DFT results

When Ni2FeBe in P4/mmm is calculated with SevenNet-0 (machine-learned potential), the lowest zone-centre optic mode frequency (negative when imaginary) is 109.2 cm-1. We ran HSE06@PBE on a film, in (110) orientation, of boron nitride (about 9 Å thick, with Al for the outermost B) and found that its electron affinity χ is 2.39 eV.